First-principles data

derived from diffusion Monte Carlo on cohesion (with LDA's fixed nodes) and from the RPA on formation and cohesion (on r²SCAN's orbitals) run on cristobalite-type phosphoryl nitride (space group I212121, #24) finished: amount by which the random phase approximation underestimates the cohesive energy = 0.22 eV per atom
r²SCAN+rVV10 run on Sn2RuSe6 (space group C2/m), no spin finished: ΔE_f = -0.2 eV per atom